Calculated properties

rhombohedral In₃Ga₂P₂Sb₃ (112̄0) surface [R3m, rhombohedral], 8.6 Å thin film by DFT-r2SCAN → calculated smallest direct gap 1.204 eV
tetragonal FeCo₂Ga₄ [I4/mmm, tetragonal] by DFT-PBEsol → spin polarisation near the Fermi level -3.05 %, largest spin moment on one atom 0.591 μB